Crystal & Symmetry & System & Method & Remark & Formation enthalpy [eV] \\
\hline
FeNbSe4 & P-6m2 & Nb_Fe^× center, pure-element reservoirs, 24-atom supercell & PET-OMat-S (machine-learned potential) & doubtful: it includes the strain energy of another functional's geometry & -1.8 \\
Al8Te4SeS3 & - & V_Al^× center (site 3 of 4) in a sheet, pure-element reservoirs, 32-atom supercell & DFT-LDA & doubtful: it includes the strain energy of another functional's geometry & 1.4 \\
Pb4Al2TaNbO12 & I4/mmm & Al_i^× center, pure-element reservoirs, 40-atom supercell & GGA-PBE & - & 2.2 \\
Al5P2As3 & Imm2 & neutral Al-on-As antisite (site 2 of 2), 30-atom cell, from the pure elements & GGA-PBEsol & - & 3.9 \\
B12AsP & R3m & B_P^× center, pure-element reservoirs, 56-atom supercell & MACE-MPA-0 (machine-learned potential) & - & 2.0 \\
MgAg2Cd & Fm-3m & V_Ag^× center, pure-element reservoirs, 32-atom supercell & r²SCAN+rVV10 & doubtful: it includes the strain energy of another functional's geometry & 0.7 \\
K3TaO8 & I-42m & neutral O vacancy (5-fold site), 24-atom cell, from the pure elements & MACE-MPA-0 (machine-learned potential) & - & 0.1 \\
InGa2AlSb4 & R3m & In_i^× center, pure-element reservoirs, 32-atom supercell & GGA-PBEsol & doubtful & 1.4 \\
Si2GeO6 & C2 & V_O^× center (site 2 of 3), pure-element reservoirs, 36-atom supercell & SevenNet-l3i5 (machine-learned potential) & - & 5.5 \\
Ta2W2MoN5 & P3m1 & V_N^× center (site 4 of 5), pure-element reservoirs, 40-atom supercell & GGA-PBEsol & - & 2.0 \\
SnGePAs & Cm & Ge_i^× center, pure-element reservoirs, 36-atom supercell & MACE-MPA-0 (machine-learned potential) & - & 1.4 \\
rock-salt AgCl & - & V_Cl^× center, 32-atom host supercell, Ag-rich regime & r²SCAN & - & 1.0 \\
NbPS & Immm & V_P^× center, pure-element reservoirs, 30-atom supercell & r²SCAN & doubtful: it includes the strain energy of another functional's geometry & 1.5 \\
Pb2ScTaO6 & Amm2 & Ta_Pb^× center, pure-element reservoirs, 30-atom supercell & GGA-PBE & doubtful & 1.1 \\
anti-rutile Ti2N & - & V_Ti^× center, 24-atom host supercell, N-rich regime & optB88-vdW & doubtful: it includes the strain energy of another functional's geometry & 1.5 \\
Ge3Si & P-6m2 & V_Si^× center, 32-atom host supercell, Si-rich regime & vdW-DF-cx & doubtful: it includes the strain energy of another functional's geometry & 2.0 \\
HfZr3O8 & Pmm2 & V_Zr^× center (site 1 of 2), pure-element reservoirs, 24-atom supercell & MACE-MPA-0 (machine-learned potential) & - & 15.3 \\
Ga2AlBN4 & Pm & V_B^× center, pure-element reservoirs, 32-atom supercell & LAK & doubtful: it includes the strain energy of another functional's geometry & 6.4 \\
Hf3CN2 & I4/mmm & V_Hf^× center (next to 4 C and 2 N), pure-element reservoirs, 30-atom supercell & MACE-MPA-0 (machine-learned potential) & - & 5.0 \\
InGaN2 & P3m1 & neutral Ga vacancy (site 3 of 3), 36-atom cell, from the pure elements & MACE-MPA-0 (machine-learned potential) & - & 6.1 \\
LiMgPdSn-type VFeCoAl & - & Co_Fe^× center, pure-element reservoirs, 32-atom supercell & r²SCAN & - & -0.5 \\
ZnSiN2 & R3m & neutral Cu interstitial, 28-atom cell, from the pure elements & GGA-PBEsol & doubtful: it includes the strain energy of another functional's geometry & 4.4 \\
6H-ZnS & P63mc & V_Zn^× center (site 3 of 3), 36-atom host supercell, Zn-rich regime & GGA-PBEsol & - & 4.1 \\
GeSiO4 & Pmn21 & V_Ge^× center, pure-element reservoirs, 48-atom supercell & MACE-MPA-0 (machine-learned potential) & - & 10.0 \\